{"compound": "rhombohedral Ca4MgIn3", "space_group": "R-3m", "method": "rev-vdW-DF2", "density of states within about 0.2 eV of the Fermi level [states/eV per atom]": 0.485}